Calculated properties

| compound | symmetry | theory | result |
|---|---|---|---|
| NbPt | P4/mmm | r2SCAN meta-GGA | elastic stiffness C11 462 GPa; elastic stiffness C12 88.5 GPa; elastic stiffness C13 181 GPa; elastic stiffness C33 420 GPa; elastic stiffness C44 160 GPa; elastic stiffness C66 56.8 GPa |
| PdSe2O5 | C2/c | r2SCAN+rVV10 | elastic stiffness C46 -2.7 GPa |